DFT results

Task: estimate the DFT (PBEsol) result for GaIn2B5N8 [Pm].
Answer: G_Hill 73.77 GPa, polycrystalline Young's modulus (Hill) 196.7 GPa, frequency of the highest optical mode at Γ in the computed cell 1222 cm⁻¹, Poisson's ratio (Voigt–Reuss–Hill average) 0.333, isotropic aggregate V_P 7.507 km s⁻¹ and v_t (polycrystal) 3.757 km s⁻¹

Task: estimate the PET-OMat-S (machine-learned potential) result for AuCu2AsSe2S2 [Cmm2].
Answer: G_Hill 11.48 GPa, polycrystalline Young's modulus (Hill) 32.45 GPa, frequency of the highest optical mode at Γ in the computed cell 276.6 cm⁻¹ and mixing enthalpy with respect to P-42m AuCu2AsS4 and P-42m AuCu2AsSe4 5.789 meV per atom

Task: estimate the PET-MAD-S 1.6+D3(BJ) (machine-learned potential) result for Ga3Te2S [C2/m].
Answer: G_Hill 15.14 GPa, polycrystalline Young's modulus (Hill) 37.31 GPa, frequency of the highest optical mode at Γ in the computed cell 348.1 cm⁻¹ and Poisson's ratio (Voigt–Reuss–Hill average) 0.232

Task: estimate the PET-OMat-S (machine-learned potential) result for Sr2Ca2SnGe (strontium calcium tin germanide) [Pmn21].
Answer: G_Hill 19.01 GPa, polycrystalline Young's modulus (Hill) 46.90 GPa, frequency of the highest optical mode at Γ in the computed cell 185.1 cm⁻¹, mixing enthalpy with respect to Pnma SrCaSn and Pnma SrCaGe 8.227 meV per atom, Poisson's ratio (Voigt–Reuss–Hill average) 0.234 and isotropic aggregate V_P 3.833 km s⁻¹